Computed values

Calculations on Ta5Ir4Pd [P4/mmm] with DFT (r2SCAN) yield a spectral position of the reflectivity minimum of 660 nm and a reflectance at the dip of 43 %.

With DFT (r2SCAN), we obtain for Hf5MnZn4 [P4/mmm] a mean imaginary part of the interband dielectric function from 800 to 2500 nm of 27.

With DFT (r2SCAN), we obtain for Mo2SiP [Imm2] a shortest Mo–P distance of 2.45 Å and a shortest Mo–Si distance of 2.48 Å.

With r2SCAN+rVV10, we obtain for Li2InSbI6 [R-3] an average Bader volume per Li atom of 4.3 Å3, an average Bader volume per In atom of 31.2 Å3, an average Bader volume per Sb atom of 23.0 Å3 and an average Bader volume per I atom of 50.5 Å3.